Calculated properties

| compound | space group | case | functional | remark | result |
|---|---|---|---|---|---|
| diamond-cubic Ge | Fd-3m | Al on Ge's site next to interstitial O, at the measured lattice, charge -1, atom: Ge with 1 O at 1.76 Å and 3 Ge at 2.42 to 2.43 Å, 1.8 Å from the defect | r2SCAN meta-GGA | - | QTAIM atomic charge of Ge in the ground state 0.59 e; change in Ge Bader charge relative to the perfect crystal 0.59 e |
| Si0.5Ge0.5(100)-(2×1), with one H on each dimer atom | - | surface Ge atom (bonded to 2 Ge and Si; 0.2 Å above the adsorbate-free surface's top heavy atom) beside reacted 1,3-dimethylimidazol-2-ylidene (turned into C5H9N2 (with H from the slab, with no bond to the surface)), coverage 0.82 per nm² | r²SCAN on r²SCAN+rVV10 geometries | one random arrangement of the alloy; other products may be lower | atoms-in-molecules (AIM) charge on Ge in the ground state 0.01 e; Bader charge of Ge with the core hole (hole charge included) -0.37 e |